Computed values

We ran r²SCAN on HSE06 geometries on Y on Hf's site next to Y on Hf's site in HfO2 (space group Pca21) (charge -1, spin 1/2, about C1 symmetry, nucleus: Hf with 7 O at 2.05 to 2.21 Å, 2.15 Å from the atom with the most spin) (remark: this charge is never the stable one; the electron may be partly the host's own) and found that its net spin on the atom (in its Voronoi cell) is -0.016 electrons.

When Re on Si's site in 4H-SiC (space group P63mc) (4H polytype, charge +2, spin 1/2, on the quasi-cubic site of Si, about C1 symmetry, nucleus: Si with 4 C at 1.86 to 1.93 Å, 3.11 Å from the atom with the most spin) is calculated with PBEsol on HSE06 geometries, the net spin on the atom (in its Voronoi cell) is 0.015 electrons.